Calculated properties

Compound  Space group  Functional  Result
ZnCdMg<sub>2</sub>TeSO<sub>2</sub>  #6  SevenNet-0 (machine-learned potential)  maximum zone-centre vibrational frequency of the computational cell 540.1 cm-1
ordered CsI<sub>0.5</sub>Br<sub>0.5</sub>  #123  PBE  maximum zone-centre vibrational frequency of the computational cell 71.99 cm-1; ΔH<sub>mix</sub> relative to CsBr (Pm-3m) and CsI (Pm-3m) 12.66 meV per atom
Ta<sub>2</sub>ScLaO<sub>8</sub>  #21  SevenNet-l3i5 (machine-learned potential)  maximum zone-centre vibrational frequency of the computational cell 886.8 cm-1
ordered Si<sub>0.5</sub>Sn<sub>0.5</sub>  #187  r²SCAN  maximum zone-centre vibrational frequency of the computational cell 442.3 cm-1
strontium hydride fluoride  #216  r²SCAN+D4  maximum zone-centre vibrational frequency of the computational cell 947.9 cm-1; ΔH<sub>mix</sub> relative to SrF<sub>2</sub> (Fm-3m) and SrH<sub>2</sub> (Fm-3m) 11.74 meV per atom
Cs<sub>2</sub>H<sub>4</sub>AsPO<sub>8</sub>  #6  r²SCAN  maximum zone-centre vibrational frequency of the computational cell 3087 cm-1
ordered Al<sub>0.5</sub>Ga<sub>0.5</sub>P  #115  PBE  maximum zone-centre vibrational frequency of the computational cell 423.3 cm-1; ΔH<sub>mix</sub> relative to AlP (F-43m) and GaP (F-43m) 2.972 meV per atom
Sn<sub>2</sub>Si<sub>5</sub>C<sub>5</sub>  #8  PET-OMat-S (machine-learned potential)  maximum zone-centre vibrational frequency of the computational cell 1020 cm-1
HfSiS  P4/nmm  PET-OMat-S+D3(BJ) (machine-learned potential)  maximum zone-centre vibrational frequency of the computational cell 417.6 cm-1
1T-tin diselenide  -  r²SCAN+D3(BJ)  maximum zone-centre vibrational frequency of the computational cell 251.0 cm-1
Pb<sub>6</sub>Se<sub>2</sub>STe<sub>3</sub>  #8  GFN1-xTB (tight binding)  maximum zone-centre vibrational frequency of the computational cell 241.0 cm-1
high-temperature tetragonal niobium oxyphosphate  -  PBEsol  maximum zone-centre vibrational frequency of the computational cell 1146 cm-1
LaAlO3  C2/m  PBEsol  maximum zone-centre vibrational frequency of the computational cell 684.2 cm-1
Sr<sub>2</sub>H<sub>3</sub>NO<sub>6</sub>  #189  PBE  maximum zone-centre vibrational frequency of the computational cell 3714 cm-1
WZnSrBaO<sub>6</sub>  #216  PBEsol  maximum zone-centre vibrational frequency of the computational cell 834.3 cm-1
In2SbAs  P-4m2  r²SCAN  maximum zone-centre vibrational frequency of the computational cell 195.6 cm-1; ΔH<sub>mix</sub> relative to InAs (F-43m) and InSb (F-43m) 24.49 meV per atom
Al<sub>2</sub>YN<sub>3</sub>  #47  PBE  maximum zone-centre vibrational frequency of the computational cell 733.0 cm-1
Sc<sub>2</sub>O<sub>2</sub>Se  #139  PBEsol  maximum zone-centre vibrational frequency of the computational cell 678.9 cm-1